Simulation summary

According to HSE, orthorhombic Zn<sub>3</sub>K<sub>2</sub>SiAs<sub>4</sub> [No. 21] has a calculated least direct gap of 0.97 eV.

At the r2SCAN+rVV10 level, orthorhombic LiSn intermetallic [No. 51] shows an energy of formation of -0.33 eV/atom. When LiSn (ζ) is measured, the formation enthalpy is -70.2 kJ/mol.

According to r2SCAN+rVV10, LiS4Cl [C2] has a calculated least direct gap of 2.53 eV.

At the GGA-PBEsol level, hexagonal LaPd<sub>3</sub>Be<sub>2</sub> intermetallic [No. 191] shows an energy of formation of -0.70 eV/atom.